[r2SCAN with HSE06 band edges] cubic Y2O3 in Ia-3, Si at an interstitial site (remark: a lower state may be missing; the host's gap may be too narrow): charge-state transition level (0/2+) referenced to the VBM = 4.21 eV, charge-state transition level (0/2+) under the CBM = 1.44 eV
[DD-RSH-CAM] orthorhombic GeSe, C atom occupying a Se lattice site (remark: may be too deep; a charge may not be stable; a less sure level): charge-state transition level (-/0) referenced to the VBM = 0.14 eV, charge-state transition level (-/0) under the CBM = 1.16 eV
[HSE06] β-Ga2O3 in C2/m, interstitial O, in its lowest form at each charge (remark: not checked against measurements): charge-state transition level (0/+) referenced to the VBM = 1.46 eV, dε(+1/0)/dP, referenced to the VBM = -4 meV/GPa, pressure coefficient of the energy separation from the (+1/0) level up to the CBM = 51 meV/GPa
[G0W0@r2SCAN + r2SCAN relaxation energies] B-Ta2O5, Be atom occupying a Ta lattice site (remark: a charge may not be stable; the host's gap is unsure; the carriers probably lie mostly on the host's atoms; not converged with the cell's size; not checked against measurements): charge-state transition level (0/+) referenced to the VBM = 1.73 eV
[r2SCAN+rVV10 + spin-orbit coupling] adatom of Ni on free-standing pentagonal monolayer PdSe2 (remark: such values missed their lab check): charge-state transition level (0/+) referenced to the VBM = -0.45 eV, charge-state transition level (0/+) under the CBM = 2.05 eV, (+1/0) charge transition level relative to the vacuum level = -6.06 eV, charge-state transition level (-/0) referenced to the VBM = 1.23 eV, charge-state transition level (-/0) under the CBM = 0.37 eV, (0/-1) charge transition level relative to the vacuum level = -4.37 eV
[r2SCAN with HSE06 band edges] HfSiO4 in I41/amd, P on O's site (remark: the host's gap may be too narrow; this method missed its lab check): charge-state transition level (0/+) referenced to the VBM = 3.25 eV, charge-state transition level (0/+) under the CBM = 3.99 eV, charge-state transition level (-/0) referenced to the VBM = 4.08 eV, charge-state transition level (-/0) under the CBM = 3.16 eV
[dielectric-dependent range-separated hybrid r2SCAN] Hf on W's site beside a vacancy of Se in free-standing monolayer 2H-WSe2 (remark: such values missed their lab check): charge-state transition level (0/+) referenced to the VBM = 0.13 eV, charge-state transition level (0/+) under the CBM = 2.45 eV, (+1/0) charge transition level relative to the vacuum level = -5.64 eV, charge-state transition level (-/0) referenced to the VBM = 0.92 eV, charge-state transition level (-/0) under the CBM = 1.66 eV, (0/-1) charge transition level relative to the vacuum level = -4.85 eV
[HSE06] zircon-type ZrSiO4, Sc atom occupying a Zr lattice site (remark: less sure for a partly filled d or f shell; the host's gap may be too narrow; not checked against measurements): charge-state transition level (-/+) referenced to the VBM = 0.59 eV, charge-state transition level (-/+) under the CBM = 5.86 eV